First-principles data

adsorbate-free Rh (111) facet, surface Rh atom (bonded to 9 Rh, and to O of the adsorbate; 0.1 Å above the adsorbate-free surface's top heavy atom; one of 4 alike) beside reacted RuO4 (split into O3Ru (on Rh) and O (on Rh)), coverage 1.01 per nm²
functional: RPBE ΔSCF on r²SCAN+rVV10 geometries
remark: its lab check passed, but had no case like this; other products may be lower
Rh 3d5/2 core-electron binding energy (CEBE) from E$_{F}$ on a scale anchored to one measured line: 307.17 eV
ΔBE(Rh 3d5/2) vs. the substrate peak: -0.05 eV